{"compound": "SiHCl3* dissociation into SiCl3* and H* on Si-terminated TaSi2(10-12) with 6.5 preadsorbed I atoms per nm²", "system": "slab cell with a surface area of 1.53 nm²", "method": "rev-vdW-DF2", "remark": "the barrier may be too high, as the path starts above the reactants' lowest state; the surface itself rearranges; the layer rearranges into a higher form than its reference, and a lower one may exist; the search may have missed a lower arrangement of the layer", "Si-H distance in the transition state (breaking bond) [Å]": 1.69, "magnitude of the transition state's imaginary frequency (rigid slab) [cm-1]": 194, "net Bader charge on the adsorbate in the transition state [e]": -0.37, "zero-point correction to the forward barrier [eV]": -0.07}
{"compound": "free-standing (100) slab of antipolar orthorhombic (Pbca) HfO2 with 6 cation layers", "system": "indexed with a = 10.0 Å, b = 5.2 Å, c = 5.0 Å, 1 × (O → 2 Cl) per 26 Å² surface cell on each side", "method": "HSE06 on r2SCAN+rVV10 geometries", "remark": "not checked against measurements; the bare film is only metastable", "energy change from the bare film (per O replaced by 2 Cl, taking up HCl and giving off H2O, negative if favorable) [eV]": -1.269, "change in ionisation energy from the bare film (from the bulk band edge, mean of both faces) [eV]": 1.09}
{"compound": "Ta(NMe2)5 adsorbed on hydroxylated wurtzite ZnO(10-10), with 3.0 terminal OH, 3.0 bridging OH and 3.0 H2O per nm²", "system": "molecular adsorbate, areal density 0.75 nm⁻²", "method": "HSE06-D3//r2SCAN+rVV10", "remark": "not checked against measurements; the gap nearly closes, so it's sensitive to the cell and method; at best metastable, as a reacted form is lower in r2SCAN+rVV10", "adsorption energy (negative if bound) [eV]": -0.96}
{"compound": "substrate-free 1L 2H-WSe2 containing an intralayer Se interstitial", "method": "HSE06", "remark": "the same atoms are lower as another defect; such values missed their lab check", "transition level below conduction band (0/-1) [eV]": 0.24}
{"compound": "near-interface O dangling bond bonded to three Hf for a-HfO2 on 1L-MoS2", "system": "1.4 Å into the amorphous HfO2 from interface 2, total charge 0, reaction: O-H → bare O + H on a nearby anion", "method": "RPBE", "remark": "one path at one site in one model; not checked against measurements", "forward barrier [eV]": 0.32, "reverse barrier [eV]": 0.34, "reaction energy (final less initial state) [eV]": -0.02}
{"compound": "gaseous SnEtCl", "system": "name: chloro(ethyl)tin", "method": "binary-encounter-Bethe (BEB) theory on G0W0 levels//ωB97X-D3(BJ)", "remark": "this method missed its lab check", "peak total electron-impact ionization cross section [Å²]": 14.4}
{"compound": "zinc-blende ZnS(110), with one H2S for each top Zn, a third of them split into SH and H", "system": "reaction S-H* + TiCl4 → S-TiCl3* + HCl (first ligand exchange), 1.22 nm² cell", "method": "r2SCAN+rVV10", "remark": "the reference surface relaxed to a lower form", "Bader charge of the reacting S atom at the transition state [e]": -0.46, "Bader charge of the reacting H atom at the transition state [e]": 0.34, "Bader charge of the reacting Ti atom at the transition state [e]": 2.02, "Bader charge of the reacting Cl atom at the transition state [e]": -0.49}
{"compound": "one adsorbed Pb atom on an Os(0001) substrate", "method": "transition-state theory on PBEsol with r2SCAN+rVV10's prefactor", "remark": "the same calculation in r2SCAN+rVV10 missed its lab check on barriers; only a scale, as the barrier is under 3 kT", "rate per path of hopping in the easiest direction (25 °C) [s⁻¹]": 5.9e+10, "rate per path of hopping in the easiest direction (100 °C) [s⁻¹]": 9.8e+10, "rate per path of hopping in the easiest direction (250 °C) [s⁻¹]": 1.7e+11, "rate per path of hopping in the easiest direction (400 °C) [s⁻¹]": 2.4e+11}
{"compound": "gallium zinc oxide (amorphous, 5 Ga per 1 Zn)", "system": "Ga atom (bonded to 5 O; 3.81 Å from the defect) at an O vacancy with one H 2.4 Å away (charge -1; as H on metal; the missing O was bonded to 3 Ga; the metals nearest to the vacant site are Ga at 1.5 Å, Ga at 1.7 Å, Ga at 2.1 Å, Ga at 3.1 Å and Zn at 3.4 Å)", "method": "r²SCAN", "remark": "such values missed their lab check; a learned potential made the glass; metals trap two of the electrons", "quadrupole coupling C_Q of ⁷¹Ga [MHz]": -19.5, "field-gradient asymmetry η": 0.49}
{"compound": "amorphous In-Ga-Zn oxide (In:Ga:Zn = 1:3:2)", "system": "O atom (neighbours Ga at 1.86 Å (which has 4 O), Ga at 1.91 Å (4 O), Ga at 1.93 Å (4 O)), defect-free, quenched sample 5, 1 eV broadening, energy scale calibrated to ZnO's measured peak", "method": "r2SCAN with a full core hole", "remark": "not checked against measurements; a learned potential made the glass", "peak cross-section of the O K-edge absorption (1st of 3 peaks) [Mb]": 1.26, "peak cross-section of the O K-edge absorption (2nd of 3 peaks) [Mb]": 1.11, "peak cross-section of the O K-edge absorption (3rd of 3 peaks) [Mb]": 0.37}
{"compound": "La-substituted tetragonal HfO2 (P42/nmc) at 12.5% of cation sites with compensating vacancies at 3.12% of O sites, in a planar dopant arrangement filling adjacent cation planes in turn normal to the a axis of the polar phase", "system": "Hf28La4O62 supercell, zero stress", "method": "HSE06", "remark": "not checked against measurements; the tetragonal cell is distorted, and is tetragonal only on average", "shortest edge of the pseudocubic cell [Å]": 5.133, "middle edge of the pseudocubic cell [Å]": 5.181, "longest edge of the pseudocubic cell [Å]": 5.201}
{"compound": "α-cristobalite SiO2(101) surface with 4.9 single silanol groups per nm²", "system": "band of the Si-O stretch of OH bonded to Hf and Si (mixed with the torsion of OH bonded to Si; 2 modes per cell) at the reacting site before the step Hf-O-H* + TiCl4 → Hf-O-TiCl3* + HCl (earlier: HfCl4 binds at O-H and loses Cl as HCl, then H2O replaces the grafted group's Cl with OH, releasing HCl (three times)), 1.6 nm² per periodic cell", "method": "rev-vdW-DF2", "mean length of the stretching bonds [Å]": 1.682}
{"compound": "AlN(10-10) surface with each top-layer Al capped by one NH2 and each top-layer N by one H", "system": "band of the antisymmetric N-H stretch of NH2 bonded to Al and Hf (one mode per cell) at the reacting site before the step N-H* + N-Hf(NH2)3* → (N)2Hf(NH2)2* + NH3 (earlier: HfCl4 binds at N-H and loses Cl as HCl, then NH3 replaces the grafted group's Cl with NH2, releasing HCl (three times)), 0.9 nm² per periodic cell", "method": "r2SCAN+rVV10", "remark": "not checked against measurements", "infrared intensity (per cell, field normal to the surface) [km/mol]": 0.1}
{"compound": "indium zinc oxide (amorphous, 2 In per 1 Zn)", "system": "O atom (bonded to 2 In and 1 Zn; 3.50 Å from the defect) at an O vacancy holding one H (charge -1; as H on metal; the missing O was bonded to 3 In; nearest metals In at 1.8 Å, In at 2.1 Å, In at 2.7 Å, In at 3.5 Å and In at 3.6 Å)", "method": "r²SCAN", "remark": "such values missed their lab check; a learned potential made the glass; it may ionize in a larger cell; metals trap two of the electrons, and in HSE06 such forms are almost never as stable as charge +1", "quadrupole coupling C_Q of ¹⁷O [MHz]": 5.03, "field-gradient asymmetry η": 0.72}
{"compound": "coherent Si0.5Ge0.5/Si(001) heterostructure with Si0.5Ge0.5 strained to the substrate", "system": "Ge atom (bonded to 1 Si at 2.41 Å and 2 Ge at 2.48 to 2.50 Å; 2.0 Å from the defect's centre; 6.1 Å into the Si0.5Ge0.5 from the interface) at a Si vacancy (charge -2; 4.9 Å into the Si0.5Ge0.5 from the interface) in a stack", "method": "r2SCAN ΔSCF on HSE06 geometries", "remark": "atoms' shifts narrowly missed their lab check; one small model of the interface", "core-level Ge 2p binding-energy shift (relative to the same atom without the defect) [eV]": -1.13}
{"compound": "amorphous InGaZnO4 with one added Cr atom", "system": "in charge state +3, mean value across supercells", "method": "DD-PBE0 on r2SCAN geometries", "remark": "not checked against measurements; a learned potential made the glass", "barrier to migrate 10 Å from its lowest site [eV]": 3.29}
{"compound": "bare Rh(111)", "system": "surface Rh atom (bonded to H and 9 Rh; level with the adsorbate-free surface's top heavy atom; one of 2 alike) beside the adsorbed product of the step NH3 → NH2* + H* (NH3 dissociates at a bond to H), coverage 1.01 per nm²", "method": "PBEsol ΔSCF on r2SCAN+rVV10 geometries", "remark": "the product may have lower forms", "core-level Rh 3d5/2 binding energy (from the Fermi level, calibrated to one measured line) [eV]": 306.76, "core-level Rh 3d5/2 binding-energy shift (relative to the substrate's own line) [eV]": -0.46}
{"compound": "reaction MoH2Cp2* → MoHCp2* + H* on Mo(110) precovered with 10.3 CO per nm²", "system": "slab cell with a surface area of 1.75 nm²", "method": "harmonic transition-state theory on optB88-vdW//rev-vdW-DF2", "remark": "the same calculation in rev-vdW-DF2 missed its lab check on clean surfaces' barriers; any barrier to entering the layer is left out; may be too fast, as any rise to the separated fragments isn't counted", "log10 of the reaction probability per collision from the gas (300 °C, if the layer doesn't block it)": 0.0}
{"compound": "amorphous In-Ga-Zn oxide (In:Ga:Zn = 2:1:3)", "system": "O atom (neighbours Ga at 1.85 Å (which has 4 O), In at 2.19 Å (6 O), In at 2.24 Å (6 O), In at 2.39 Å (6 O)), defect-free, quenched sample 1, 1 eV broadening, energy scale calibrated to ZnO's measured peak", "method": "r2SCAN with a full core hole", "remark": "not checked against measurements; a learned potential made the glass", "peak cross-section of the O K-edge absorption (1st of 2 peaks) [Mb]": 1.23, "peak cross-section of the O K-edge absorption (2nd of 2 peaks) [Mb]": 0.89}
{"compound": "C-type yttrium(III) oxide", "system": "Hf–N complex (Hf_Y–N_O), q = -1, point group C1", "method": "RPBE at r2SCAN's lattice", "bond length N-Hf (at the defect) [Å]": 2.038}
{"compound": "surface reaction Ir(CH2CHCH)(CO)3_ads → Ir(CO)3_ads + CH2CHCH_ads over Ir(100)", "method": "optB88-vdW//rev-vdW-DF2", "remark": "this method puts whole depositions too far uphill", "reaction energy (each species adsorbed separately) [eV]": -0.35}
{"compound": "complexation of aqueous [CrO2(OH)2] by C2H4O2 to form [CrO3(C2H4O2)] with loss of H2O", "system": "ligand, in any protonation state: acetate", "method": "r2SCAN-D4/SMD//B3LYP-D4 with 12 explicit outer waters", "remark": "not checked against measurements, and ωB97M-V/SMD's mean absolute error on binding constants is 2.5 log units; a species often fell apart among outer waters; a species may have a lower form", "log10 of the equilibrium constant at 25 °C": -10.0}
{"compound": "dissociation of adsorbed PF2O into adsorbed PFO and F on Co(0001)", "method": "RPBE//rev-vdW-DF2", "activation barrier from the adsorbed reactant [eV]": 1.05}
{"compound": "(100) HfF4", "system": "ligand transfer F* + BCl3 → Cl* + BFCl2, which hands Cl to a top Hf atom (originally bonded to 6 F; already with 1 Cl in place of as many F), 1.52 nm² slab cell", "method": "HSE06-D3(BJ)//r2SCAN+rVV10", "remark": "not checked against measurements", "energy of the most strongly bound state found (relative to the separated reactants) [eV]": -0.87, "reaction energy (from the most strongly bound state found to the separated products) [eV]": 0.81}